Calculated properties

Within r2SCAN+U, the rhombohedral iron trifluoride (11-20) surface (2 F termination above F, from the bulk band edges) is found to have a conduction band minimum below the vacuum level of 7.00 eV.

Within HSE, the tetragonal ordered AlAs₀.₅P₀.₅ (100) surface (P-4m2) (AlAs termination above AlP, from the bulk band edges) is found to have a conduction band minimum below the vacuum level of 4.08 eV.

the orthorhombic AgNbO₇Se₂ (310) surface (Cmcm) (OSe (out of O₂Se) termination above 2 O, half a layer of Ag, Se, 2 O, O (out of O₂Se) and Nb₂O₂, from the bulk band edges) was studied in r2SCAN+rVV10, where its conduction band minimum below the vacuum level equals 3.67 eV.

Within HSE, the monoclinic ordered SrTe₀.₇₅S₀.₂₅ (121) surface (P2/c) (Sr termination above Sr₂Te₃S, from the bulk band edges) is found to have a conduction band minimum below the vacuum level of 2.33 eV.

the orthorhombic Ag₂SrSiSe₄ (011) surface (I222) (half a layer of Sr termination above Se, from the bulk band edges) was studied in r2SCAN+rVV10, where its conduction band minimum below the vacuum level equals 2.67 eV.

Within r2SCAN+rVV10, the (120) surface of Ba(OH)2·H2O (Pmc21) (ending in H over H and Ba, from the bulk band edges) is found to have a conduction band minimum below the vacuum level of 0.28 eV.

Within HSE, the monoclinic Bi₂P₄O₁₃ (001) surface (C2/c) (BiO termination above 2 O, from the bulk band edges) is found to have a conduction band minimum below the vacuum level of 1.39 eV.

the triclinic Nb₂Tl₄S₁₁ (010) surface (P-1) (S termination above Tl, S, S, S, Nb and S, from the bulk band edges) was studied in r2SCAN+rVV10, where its conduction band minimum below the vacuum level equals 3.73 eV.

Within r2SCAN+rVV10, the trigonal Mg₂SrSb₂ (10-12) surface (P-3m1) (Sb termination above Mg, from the bulk band edges) is found to have a conduction band minimum below the vacuum level of 3.24 eV.

The (110) facet of cubic cesium hexanitrocobaltate(III) (Fm-3) (O (out of N₂O) termination above 2 O, 2 N (out of N₂O) and O, from the bulk band edges) was studied in r2SCAN+U, where its conduction band minimum below the vacuum level equals 3.76 eV.

Within r2SCAN+rVV10, the hexagonal W₃Te₂Se₄ (0001) surface (P-6m2) (Se termination above W, Se and Te, from the bulk band edges) is found to have a conduction band minimum below the vacuum level of 4.03 eV.

the monoclinic Al₂Cu₂TeS₃ (11-1) surface (C2) (CuAlTeS termination above Cu, from the bulk band edges) was studied in HSE, where its conduction band minimum below the vacuum level equals 3.79 eV.

Within r²SCAN, the trigonal MnZnS₂ (10-10) surface (P3m1) (MnS termination above ZnS, from the bulk band edges) is found to have a conduction band minimum below the vacuum level of 3.46 eV.

Within HSE, the tetragonal ordered Cd₀.₅Zn₀.₅S (001) surface (P-4m2) (half a layer of Cd termination above S, from the bulk band edges) is found to have a conduction band minimum below the vacuum level of 3.37 eV.

Within HSE, the (130) surface of Na2LiGaAs2 (Cmce) (ending in Na over As, Na, LiGa, As, Na and As, from the bulk band edges) is found to have a conduction band minimum below the vacuum level of 1.86 eV.

Within HSE, the tetragonal InPS₄ (100) surface (I-4) (S termination above S and InP, from the bulk band edges) is found to have a conduction band minimum below the vacuum level of 3.63 eV.

Within HSE, the orthorhombic ordered Ba₀.₂₅Sr₀.₇₅O (130) surface (Cmmm) (half a layer of BaSr termination above O, from the bulk band edges) is found to have a conduction band minimum below the vacuum level of -0.74 eV.

the cubic BZO (100) surface (ZrO₂ termination above BaO, from the bulk band edges) was studied in HSE, where its conduction band minimum below the vacuum level equals 1.54 eV.

the monoclinic Sn₂Zn₂AsP₃ (110) surface (C2) (half a layer of Zn termination above As, from the bulk band edges) was studied in HSE, where its conduction band minimum below the vacuum level equals 3.66 eV.

Within HSE, the (010) surface of TlCrO3 (Pnma) (ending in O over Cr, from the bulk band edges) is found to have a conduction band minimum below the vacuum level of 5.26 eV.

the chalcopyrite silver aluminium telluride (110) surface (Te termination above AgAl, from the bulk band edges) was studied in HSE, where its conduction band minimum below the vacuum level equals 3.54 eV.

the monoclinic zinc germanium dinitride (210) surface (P2₁/c) (N termination above GeN (out of ZnGeN₂), Zn (out of ZnGe), Ge (out of ZnGe), ZnN (out of ZnGeN₂) and N, from the bulk band edges) was studied in HSE, where its conduction band minimum below the vacuum level equals 4.49 eV.

The (103) facet of berthierite (FeSb₂S₄) (S termination above Fe₂SbS, from the bulk band edges) was studied in r²SCAN, where its conduction band minimum below the vacuum level equals 4.21 eV.

Within r2SCAN+rVV10, the (111) surface of C24H32CuN4O6 (P-1) (ending in H over half a plane of H, C (out of CH), C (out of CH), H, half a plane of C, C, H, H (out of CH), H (out of CH), C, CO, half a plane of H and C2H3ON, from the bulk band edges) is found to have a conduction band minimum below the vacuum level of 3.54 eV.

the monoclinic V₃BaO₈ (001) surface (P2₁/m) (O termination above O and V, from the bulk band edges) was studied in r2SCAN+U, where its conduction band minimum below the vacuum level equals 6.11 eV.

the cubic palladium difluoride (100) surface (Pa-3) (F termination above Pd, from the bulk band edges) was studied in r²SCAN, where its conduction band minimum below the vacuum level equals 5.28 eV.

the triclinic ordered Ge₀.₀₆₂₅Si₀.₉₃₇₅ (21-1) surface (P-1) (GeSi₁₅ termination above GeSi₁₅, from the bulk band edges) was studied in r²SCAN, where its conduction band minimum below the vacuum level equals 4.34 eV.

the orthorhombic lead tetroxide (100) surface (Pbam) (2 O termination above 3 Pb, from the bulk band edges) was studied in r²SCAN, where its conduction band minimum below the vacuum level equals 4.80 eV.

Within r2SCAN+rVV10, the tetragonal Sn₂ZnCdAs₄ (110) surface (I-4) (As termination above CdSn, from the bulk band edges) is found to have a conduction band minimum below the vacuum level of 4.87 eV.

Within r2SCAN+U+rVV10, the (100) facet of monoclinic cesium hexachlorotitanate(III) (C2/c) (half a layer of TiCl₂ termination above Cl, from the bulk band edges) is found to have a conduction band minimum below the vacuum level of 3.21 eV.

The (001) surface of Mg4(CN2)N2 (Pnma) (ending in Mg over N, from the bulk band edges) was studied in HSE, where its conduction band minimum below the vacuum level equals 0.65 eV.

The (10-14) facet of tusionite (MnSnB₂O₆) (O termination above O and MnSnB₂O₂, from the bulk band edges) was studied in HSE, where its conduction band minimum below the vacuum level equals 3.30 eV.